Simulation summary

Task: estimate the DFT (r2SCAN) result for Ir incorporated on the Y sublattice (IrY) in rhombohedral yttrium oxyfluoride.
Answer: Bader charge on Ir for defect charge state q = +4 2.44 e, Bader charge on Ir for defect charge state q = +3 2.26 e, Bader charge on Ir for defect charge state q = +2 2.01 e, Bader charge on Ir for defect charge state q = +1 1.77 e, Bader charge on Ir for defect charge state q = 0 1.31 e and Bader charge on Ir for defect charge state q = -1 0.92 e

Q: What does r2SCAN+rVV10 give for Ir incorporated on the Mo sublattice (IrMo) in 3R-molybdenum(IV) sulfide (space group No. 160)?
A: The Bader charge on Ir for defect charge state q = +1 is 0.40 e and the Bader charge on Ir for defect charge state q = 0 is 0.42 e.

Q: What does DFT (r2SCAN) give for Ir incorporated on the Zn sublattice (IrZn) in zincblende zinc(II) sulfide (space group No. 216)?
A: The Bader charge on Ir for defect charge state q = +2 is 0.62 e, the Bader charge on Ir for defect charge state q = 0 is 0.46 e, the Bader charge on Ir for defect charge state q = -1 is 0.20 e and the Bader charge on Ir for defect charge state q = -2 is -0.04 e.

Task: estimate the r2SCAN+rVV10 result for Ir incorporated on the Sb sublattice (IrSb) in rhombohedral antimony tritelluride.
Answer: Bader charge on Ir for defect charge state q = 0 -0.23 e

Q: What does r2SCAN+rVV10 give for Ir incorporated on the Zn sublattice (IrZn) in zinc telluride (remark: this charge state isn't settled)?
A: The Bader charge on Ir for defect charge state q = +1 is -0.28 e and the Bader charge on Ir for defect charge state q = 0 is -0.19 e.